First-principles data

Crystal	Symmetry	System	Functional	Remark	Result
Sb6S4Te5	C2/m	sheet, 1 layer	rev-vdW-DF2	-	theoretical bandgap 0.67 eV
Ba2Sr3In5Sn	P-6m2	neutral Sn-on-In antisite (10-fold site), 33-atom cell, from the pure elements	N12	doubtful: it includes the strain energy of another functional's geometry	formation energy -0.39 eV
TaMo15	Pm-3m	neutral Mo vacancy (site 2 of 4), 32-atom cell	LDA	-	electronic DOS in a window of about ±0.4 eV centered on the Fermi energy 0.632 states/eV per atom
GaZr₂N	R3m	-	SevenNet-l3i5 (machine-learned potential)	-	Hill shear modulus 49.66 GPa; VRH Young's modulus 134.8 GPa; elastic tensor component C11 239.2 GPa; elastic tensor component C12 147.3 GPa; elastic tensor component C13 118.2 GPa; elastic tensor component C33 187.4 GPa
Al₃Pt₂Ni₂Si₅	Fmm2	-	HSE06	-	theoretical bandgap 0.00 eV
Ga₂CrSb₂	Ibam	-	PET-OMat-S (machine-learned potential)	-	atomic volume 21.2 Å3/atom
B2 PdAl	Pm-3m	Bi substituting for Al, 1 in 16	r²SCAN	-	electronic DOS in a window of about ±0.4 eV centered on the Fermi energy 0.310 states/eV per atom
NbTaK₂O₆	Cm	-	r²SCAN	-	unit-cell parameter a 5.672 Å; b-axis length 5.664 Å; lattice parameter c 8.001 Å